DFT results

HSE06 (partly with r²SCAN force constants) + T-matrix and Boltzmann transport predicts that sodium on the gallium site in indium gallium zinc oxide (ZnInGaO4) [R3m, No. 160] (ordered model, q = -2, n_def = 1×10²⁰ cm⁻³, without phonon-carrier scattering) (remark: the same calculation in r2SCAN missed its lab check on dopants that give free carriers; the defect's scattering is probably a little low; the real, disordered material conducts heat much less well) has an average rate of phonon scattering by defects at 0.5 THz from bond-stiffness changes alone of 0.023 ns⁻¹, an average rate of phonon scattering by defects at 1 THz from bond-stiffness changes alone of 0.34 ns⁻¹, an average rate of phonon scattering by defects at 1.5 THz from bond-stiffness changes alone of 1.7 ns⁻¹, an average rate of phonon scattering by defects at 2 THz from bond-stiffness changes alone of 9.1 ns⁻¹, an average rate of phonon scattering by defects at 3 THz from bond-stiffness changes alone of 61 ns⁻¹ and an average rate of phonon scattering by defects at 4 THz from bond-stiffness changes alone of 78 ns⁻¹.